PdWP2 (space group P63/mmc) by GGA-PBEsol → bulk elastic modulus 201 GPa
Al1 F1 O4 Sr3 (space group No. 140), substitutional La impurity at the Sr site (La<sub>Sr</sub>) (10-fold site), 1/12 substitution by GGA-PBEsol → substitutional energy 1.70 eV